Q: What does HSE06 give for the Ga2Al3As3Sb2 (100) surface (I-4m2, no. 119) (8.3-Å-thick slab)?
A: The ionization potential is 5.2 eV.

Task: estimate the r2SCAN result for a tungsten atom occupying a vanadium lattice site (12-fold site) in V5Sb4 (I4/m, no. 87) (substituted fraction x = 1/15).
Answer: electronic density of states near the Fermi level (within about 0.4 eV) 0.669 states/eV per atom

Task: estimate the MS1 result for Sr4Pt2Cd6Al7Ga (I-42m) (remark: doubtful: it includes the strain energy of another functional's geometry).
Answer: mixing enthalpy with respect to P-4m2 Sr2PtCd3Ga4 and P-4m2 Sr2PtCd3Al4 -1.746 meV/atom

Task: estimate the r2SCAN+D4 result for BSe (P-3m1, no. 164).
Answer: computed electronic band gap 2.2 eV

Task: estimate the WC result for the TaCo (110) surface (Cmcm, no. 63) (12.7-Å-thick slab).
Answer: computed electronic band gap 0.0 eV

Task: estimate the BEEF-vdW result for Ti2Ta5 (I4/mmm, no. 139).
Answer: electronic density of states near the Fermi level (within about 0.4 eV) 1.593 states/eV per atom

Q: What does PBEsol give for Sn4Ge6S2Te5Se3 (Pm, no. 6)?
A: The Se–neighbour distance averaged over the 3 closest atoms is 2.729 Å and the Te–neighbour distance averaged over the 3 closest atoms is 2.866 Å.

Q: What does vdW-DF3-opt1 give for an yttrium atom occupying a gold lattice site in auricupride (AuCu3) (substituted fraction x = 1/8) (remark: doubtful: it includes the strain energy of another functional's geometry)?
A: The ΔE_sub is 0.1 eV.

Task: estimate the rVV10 result for TaSn2PtSe8 (P3m1, no. 156).
Answer: electronic density of states near the Fermi level (within about 0.4 eV) 0.288 states/eV per atom, arithmetic mean of the Voigt and Reuss shear moduli 20.63 GPa, Young's modulus (Voigt–Reuss–Hill average) 52.74 GPa, stiffness matrix element C11 111.5 GPa, stiffness matrix element C12 34.42 GPa and stiffness matrix element C13 20.58 GPa

Task: estimate the PBEsol result for a copper atom occupying a silicon lattice site in Ba2Ga3Si (P-6m2, no. 187) (substituted fraction x = 1/4).
Answer: electronic density of states near the Fermi level (within about 0.4 eV) 0.632 states/eV per atom

Q: What does r2SCAN+SOC give for Bi5S8 (F-43m, no. 216)?
A: The electronic density of states near the Fermi level (within about 0.4 eV) is 0.294 states/eV per atom.

Task: estimate the r2SCAN+D3(BJ) result for NdOI (P4/nmm, no. 129).
Answer: net magnetization 1.0 μB/atom

Q: What does r2SCAN give for an iron atom occupying a niobium lattice site in L12 NbIr3 (substituted fraction x = 1/8)?
A: The electronic density of states near the Fermi level (within about 0.4 eV) is 0.461 states/eV per atom, the degree of spin polarisation around EF is 5.68 %, the net spin magnetization integrated over the cell is 4.484 μB and the largest atomic spin magnetic moment is 3.539 μB.

Q: What does PET-OMat-S (machine-learned potential) give for Hf15Te10Br2 (Cm, no. 8) (dopants close together)?
A: The energy of the pair relative to the two isolated defects is -0.035 eV.

Task: estimate the r2SCAN+rVV10+SOC result for the (10-10) surface of Ca2Pd6Sb3 (P-62m) (19.7 Å film).
Answer: work function φ 3.9 eV

Q: What does AM05 give for a neutral native titanium interstitial in MgHfTi2O7 (C2, no. 5) (supercell size: 33 atoms, reference: pure elements) (remark: doubtful: it includes the strain energy of another functional's geometry)?
A: The formation energy E_f is 2.1 eV.